We ran DFT-LDA on the Ag-Ni-Sn compound Ag<sub>2</sub>NiSn (space group Fm-3m, no. 225) (at 12 GPa) and found that its average DOS within approximately ±0.2 eV of the Fermi level is 0.426 states/eV per atom and its average Fermi velocity is 7.619 10⁵ m/s. When titanium niobium nitride (TiNbN<sub>2</sub>) (space group Pmm2, no. 25) is calculated with r²SCAN, the average DOS within approximately ±0.2 eV of the Fermi level is 0.592 states/eV per atom, the average Fermi velocity is 2.851 10⁵ m/s, the Voigt–Reuss–Hill shear modulus is 180.6 GPa, the aggregate Young's modulus Y (VRH) is 449.9 GPa, the Poisson's ratio ν<sub>H</sub> in the Hill approximation is 0.246 and the aggregate compressional wave velocity V<sub>P</sub> is 8.883 km s⁻¹.